{"compound": "YZrBi", "space_group": "I4/mmm", "method": "DFT (PBEsol)", "average volume per atom [Å^3/atom]": 25.5}
{"compound": "(001)-oriented tetragonal Ba2MoO4 surface", "space_group": "I4/mmm", "system": "6.7-Å-thick slab", "method": "DFT (r2SCAN)", "density of states within about 0.2 eV of the Fermi energy [states/eV per atom]": 0.522}
{"compound": "(10-10)-oriented hexagonal TaFeGe surface", "space_group": "P-62m", "system": "10.7-Å-thick slab", "method": "PBEsol+DMFT", "computed VBM–CBM gap [eV]": 0.00}
{"compound": "RuGaF6", "space_group": "R-3", "method": "LDA+U", "largest single-site spin moment (m_max) [μ_B]": 0.807}
{"compound": "orthorhombic In5N2As3", "space_group": "Imm2", "system": "P_As defect (site 1 of 2), 1-in-9 replacement", "method": "WC", "density of states within about 0.4 eV of the Fermi energy [states/eV per atom]": 0.061}
{"compound": "(100)-oriented tetragonal SrNbNO2 surface", "space_group": "I4cm", "system": "11.1-Å-thick slab", "method": "hybrid DFT (HSE06)", "electron affinity [eV]": 2.56}
{"compound": "tetragonal VAgAl2", "space_group": "P4/mmm", "system": "Ag_V^0 defect, 32-atom host supercell", "method": "AM05", "density of states within about 0.4 eV of the Fermi energy [states/eV per atom]": 0.466}
{"compound": "tetragonal BaGe3", "space_group": "I4/mmm", "system": "N_i^0 defect, 32-atom host supercell", "method": "DFT (PBEsol)", "max. displacement of host atoms [Å]": 0.682}
{"compound": "hexagonal Hf4AuSnN2", "space_group": "P-6m2", "method": "DFT (PBEsol)", "remark": "without LO-TO splitting", "highest Γ-point phonon frequency [cm^-1]": 520}
{"compound": "(001)-oriented tetragonal Rb2K2OBr2 surface", "space_group": "I4/mmm", "system": "8.6-Å-thick slab", "method": "MVS", "IP [eV]": 2.63}
{"compound": "tetragonal TaAg2Cu", "space_group": "P4/mmm", "method": "DFT (PBEsol)", "density of states within about 0.4 eV of the Fermi energy [states/eV per atom]": 0.524}
{"compound": "rhombohedral AlGa", "space_group": "R-3m", "system": "V_Al^0 defect, 32-atom supercell under -1.5% (0001) biaxial strain ({111} of the parent cubic lattice)", "method": "DFT (PBEsol)", "remark": "doubtful", "density of states within about 0.4 eV of the Fermi energy [states/eV per atom]": 0.356}
{"compound": "(110)-oriented tetragonal MoRh3Zn2 surface", "space_group": "P4/mmm", "system": "8.0-Å-thick slab", "method": "PET-OMAD-S (machine-learned potential)", "surface energy γ [J m⁻²]": 2.16}
{"compound": "rhombohedral ZrTi2V2N5", "space_group": "R-3m", "system": "S_N defect (next to 6 V), 1-in-20 replacement", "method": "MACE-MPA-0 (machine-learned potential)", "substitution energy [eV]": 0.72}
{"compound": "hexagonal MgRh6SiAs3", "space_group": "P-6m2", "system": "Mg_As^0 defect, 33-atom host supercell", "method": "HSE03", "density of states within about 0.4 eV of the Fermi energy [states/eV per atom]": 0.339}
{"compound": "FeCoAs", "space_group": "P31m", "system": "Ir substituting for Co, 1 in 9", "method": "EV93", "density of states within about 0.4 eV of the Fermi energy [states/eV per atom]": 0.848, "spin polarisation in the vicinity of the Fermi level [%]": -49.58, "net spin magnetization integrated over the cell [μ_B]": 21.56, "largest single-site spin moment (m_max) [μ_B]": 2.484}